DFT results

SmTiO₂N (space group #7), (010) surface plane by the study of adsorption in HSE06 (starting from r2SCAN's structures) -> adsorption energy of CO by HSE06 -1.01 eV